Calculated properties

Calculations on Co6NbHfSc4 in I4/mmm with DFT-PBEsol yield a lowest optical phonon at the zone centre (negative if imaginary) of 83.34 cm⁻¹. Calculations on ordered Mo0.25W0.75 in Immm (+2% (010) biaxial strain) with r2SCAN+SOC yield a density of states within about 0.2 eV of the Fermi level of 0.419 states/eV per atom, a mean Fermi velocity of 7.121 10⁵ m/s, an energy relative to the unstrained cell of 20.54 meV/atom and a mean in-plane stress, positive in tension of 9.857 GPa. With EAM (force field), we obtain for Al3CuTi2 in R-3m (remark: doubtful: it relaxed to a cell whose proportions differ from the given one's by over 8%) a volume of 16 Å³/atom. With DFT-r2SCAN, we obtain for Mg3Pd3In in R-3m a resistivity at 300 K of 13 μΩ cm.